We ran HSE06-D3(BJ)//r²SCAN+rVV10 on the etch step *TiF + *O + HF(g) + HF(g) → *TiF-F + *O-H + HF(g) (HF splitting its H-F bond over TiF and O, with a second HF as the proton's relay) on (001) face of fluorinated anatase TiO<sub>2</sub> with a terminal F coverage of 4.7 per nm² (1.28 nm² supercell) (remark: not checked against measurements; a higher saddle may lie on the way; the saddle covers only a later part of the step) and found that its activation barrier (from the adsorbed state) is 0.48 eV, its transition-state energy (relative to the separated reactants) is -0.62 eV and its overall barrier (largest rise from any state to a later one, desorption included) is 0.64 eV.